First-principles data

With r2SCAN+rVV10, we obtain for a shorted capacitor of tetragonal (P4mm) PbTiO3 (001) between Pt(001) electrodes (17 cation planes thick, ending in PbO, fcc Pt strained to fit the film, abrupt single-domain model, with Sr in place of all the outermost cations at its top interface, polarized toward the top interface, planes counted from the interface that the polarization points away from) (remark: not checked against measurements) a local density of states at the Fermi energy in cation plane 13 of 0.00030 per eV per cation, a local density of states at the Fermi energy in cation plane 14 of 0.042 per eV per cation, a local density of states at the Fermi energy in cation plane 15 of 0.00057 per eV per cation, a local density of states at the Fermi energy in cation plane 16 of 0.034 per eV per cation and a local density of states at the Fermi energy in cation plane 17 of 0.035 per eV per cation. With r2SCAN+rVV10, we obtain for a short-circuited thin-film capacitor of (001)-oriented P4mm KNbO3 contacted by the NiO2 planes of two LaNiO3(001) electrodes (17 cation planes thick, ending in KO, cubic perovskite LaNiO3 strained to fit the film, abrupt single-domain model, planes counted from the interface that the polarization points away from) (remark: not checked against measurements) a local density of states at the Fermi energy in cation plane 13 of 1.7e-05 per eV per cation, a local density of states at the Fermi energy in cation plane 14 of 0.0042 per eV per cation, a local density of states at the Fermi energy in cation plane 15 of 0.00015 per eV per cation, a local density of states at the Fermi energy in cation plane 16 of 0.035 per eV per cation and a local density of states at the Fermi energy in cation plane 17 of 0.0036 per eV per cation. Calculations on a short-circuited thin-film capacitor of (001)-oriented P4mm PbTiO3 contacted by the RuO2 planes of two SrRuO3(001) electrodes (single-domain PbO-terminated slab at -1% biaxial misfit strain, 17 cation layers thick, cubic perovskite SrRuO3 constrained to the slab's in-plane lattice, abrupt contacts, polarization directed away from the contact where layer numbering starts) with r2SCAN+rVV10 (remark: not checked against measurements) yield a local density of states at the Fermi energy in cation plane 13 of 4.9e-05 per eV per cation, a local density of states at the Fermi energy in cation plane 14 of 0.0014 per eV per cation, a local density of states at the Fermi energy in cation plane 15 of 0.0027 per eV per cation, a local density of states at the Fermi energy in cation plane 16 of 0.034 per eV per cation and a local density of states at the Fermi energy in cation plane 17 of 0.12 per eV per cation. Calculations on a shorted capacitor of tetragonal (P4mm) KNbO3 (001) between IrO2-ended SrIrO3(001) electrodes (17 cation planes thick, ending in KO, cubic perovskite SrIrO3 strained to fit the film, abrupt single-domain model, planes counted from the interface that the polarization points away from) with r2SCAN+rVV10 (remark: not checked against measurements) yield a local density of states at the Fermi energy in cation plane 13 of 1.4e-05 per eV per cation, a local density of states at the Fermi energy in cation plane 14 of 0.0010 per eV per cation, a local density of states at the Fermi energy in cation plane 15 of 0.0014 per eV per cation, a local density of states at the Fermi energy in cation plane 16 of 0.029 per eV per cation and a local density of states at the Fermi energy in cation plane 17 of 0.013 per eV per cation.